Computed values

crystal & space group & theory & remark & result \\
\hline
LaPtSbO6 & P312 & r²SCAN shifted to the HSE06 gap & - & n⊥c (λ = 589 nm) 2.15; nc(589 nm) 2.04 \\
NbRu₅ & Cmmm & r²SCAN & metallic, and in good metals electrons carry most of the heat & bulk modulus divided by modulus of rigidity 2.13; longitudinal wave velocity 6.41 km s⁻¹; transverse wave speed cT 3.45 km s⁻¹; average sound speed v_avg 3.85 km s⁻¹; θ_Debye 472 K; lower limit of lattice thermal conductivity 1.3 W m⁻¹ K⁻¹ \\
elpasolite Na₂LiAlH₆ & - & r²SCAN & - & band-gap shift per unit pressure 97.9 meV/GPa; calculated hydrostatic deformation potential of the gap (dE_g/dlnV) -3.62 eV; calculated rate of change of the minimum vertical gap with the natural logarithm of volume -0.12 eV; bulk modulus (K) 37.0 GPa \\
C₄H₁₇N₂O₁₂P₃Zn₂ & Pc & r²SCAN+rVV10 & - & mean N Bader volume 11.5 Å³; mean H Bader volume 4.2 Å³; mean Zn Bader volume 10.8 Å³; mean C Bader volume 8.5 Å³; mean P Bader volume 2.8 Å³; mean O Bader volume 16.6 Å³ \\
ludwigite-type MgFe₂O₂(BO₃) & - & r²SCAN+U & - & energy above the convex hull 0.0 meV atom⁻¹; mass per unit volume 4.28 g cm⁻³ \\
LaCuGa4 & Cmcm & r²SCAN & - & plasma frequency ωp 4.47 eV; rms Fermi velocity ⟨v_F²⟩^(1/2) 6.49 ×10⁵ m/s; ρ·λ 17.5 ×10⁻¹⁶ Ω m²; lowest plasma frequency ωp 4.02 eV; ħω_p (max) 4.83 eV; best-axis ρλ 15.4 ×10⁻¹⁶ Ω m² \\
KNa2Tl3I6 & C2/m & r²SCAN+rVV10 & - & cell volume per atom 39 Å3/atom \\
C₁₄H₁₈N₄O₄S₂ & P1̄ & r²SCAN+rVV10 shifted to the HSE06 gap & - & refractive index in the long-wavelength limit 1.79; electronic part of the relative permittivity (εel) 3.22; 589 nm refractive index 1.89; long-wavelength birefringence 0.460; double refraction for 589 nm light 0.638; threshold energy for direct absorption of 1 per micrometer 3.28 eV \\
HfMnAs2 & P-3m1 & r²SCAN & - & mean Hf Bader volume 14.0 Å³; mean Mn Bader volume 12.1 Å³; mean As Bader volume 24.9 Å³ \\
SrIrZnSn & R3m & r²SCAN & - & Ir 5d PDOS per atom integrated over occupied states 8.5; iridium 5d band centre (filled states only, Fermi level at zero) -2.23 eV; Zn 3d PDOS per atom integrated over occupied states 10; zinc 3d band centre (filled states only, Fermi level at zero) -7.28 eV; Sn 5s PDOS per atom integrated over occupied states 1.6; tin 5s band centre (filled states only, Fermi level at zero) -7.68 eV \\
Na₃Ce₃TiS₈ & R3̄m & r²SCAN & - & sulfur 3p band centre (filled states only, Fermi level at zero) -3.19 eV \\
CaZrBi₂ & R3̄m & HSE & - & calculated SOC-corrected band gap 0.00 eV \\
Tl3PdF6 & I4/m & r²SCAN shifted to the HSE06 gap & - & n⊥c (λ = 589 nm) 2.27; nc(589 nm) 2.48 \\
Yb2Zn(SO4)2(TeO3)2 & P-1 & r²SCAN & - & elastic stiffness C11 135 GPa; elastic stiffness C12 28.1 GPa; elastic stiffness C13 36.4 GPa; elastic stiffness C22 72.8 GPa; elastic stiffness C23 23.3 GPa; elastic stiffness C33 57.5 GPa \\
L21 Au₂HfIn & - & r²SCAN & - & elastic stiffness C11 154 GPa; elastic stiffness C12 141 GPa; elastic stiffness C44 58.8 GPa \\
BaPb₃S₄ & Cmmm & r²SCAN+rVV10 & - & me* 0.21 m_e \\
PdP₃O₉ & P1̄ & r²SCAN & - & effective mass of holes in the a direction 7.7 m_e \\
Cs₃VOF₅ & I4mm & r²SCAN with spin–orbit coupling & - & spin-only magnetisation 0.06 T \\
CsAlThS₄ & P2₁/m & r²SCAN+rVV10 & - & energy above the convex hull 40 meV atom⁻¹; crystal binding energy relative to isolated atoms 5.16 eV/atom; mass per unit volume 4.44 g cm⁻³; energy of formation including the spin-orbit interaction -1.850 eV/atom \\
SrGa2Te4 & Cccm & r²SCAN+rVV10 & - & me* along a 0.23 m_e; electron effective mass me* along the c direction 0.25 m_e; electron effective mass along b 0.25 m_e \\
Y2RuSnSi & C2/m & HSE & - & calculated E_gap 0.0 eV \\
Y6Ni2Ge & Immm & r²SCAN & - & ρλ along the worst axis 35.2 ×10⁻¹⁶ Ω m²; transport spin polarization Pt 5 % \\
TaAlB & Cmcm & r²SCAN & - & Ta 5d PDOS per atom integrated over occupied states 4.1; tantalum 5d band centre (filled states only, Fermi level at zero) -3.11 eV; Al 3p PDOS per atom integrated over occupied states 2.1; aluminum 3p band centre (filled states only, Fermi level at zero) -4.01 eV; B 2p PDOS per atom integrated over occupied states 2.5; boron 2p band centre (filled states only, Fermi level at zero) -5.16 eV \\
HoMnGe & Pnma & r²SCAN & - & elastic stiffness C44 71.7 GPa; elastic stiffness C55 35.1 GPa; elastic stiffness C66 79.0 GPa \\